HISS predicts that V_Ga near the interface of SiO2 on the polar faces of GaN (3.3 Å inside GaN from interface 1, SiO2/GaN on the (0001) Ga face) (remark: one site in one model; a metastable level in HSE06; the defect moves or rebonds away from this site; a broken-symmetry spin state; the same calculation in HSE06 missed its lab check) has a trap energy E_T − E_V for the +2/+1 transition, with respect to the GaN valence band of 0.78 eV.
HSE gives a N3≡Ga• dangling bond near the Si3N4/GaN(1-100) interface (depth in GaN = 0.6 Å, relative to interface 1) (remark: one site in one model; this method failed its lab check on Si and SiC) a trap energy E_T − E_V for the +1/0 transition, with respect to the GaN valence band of 3.06 eV.
TASK gives the C_N substitutional defect near the Al2O3/GaN(0001) interface (6.1 Å inside GaN from interface 2, Al2O3/GaN on the (000-1) N face) (remark: one site in one model; one charge is only metastable; the same calculation in HSE06 missed its lab check) a trap energy E_T − E_V for the +1/0 transition, with respect to the GaN valence band of -0.13 eV.
TASK gives N vacancy close to the GaN(0001)/Al2SiO5 interface (interface 2: N-polar GaN(000-1) against Al2SiO5, site 3.5 Å into GaN with 4 Ga neighbours) (remark: one site in one model; a metastable level in HSE06; not converged with the cell's size; an unsure charge correction; the same calculation in HSE06 missed its lab check) a trap energy E_T − E_V for the +3/+2 transition, with respect to the GaN valence band of 1.06 eV and a trap energy E_T − E_V for the +2/+1 transition, with respect to the GaN valence band of 0.62 eV.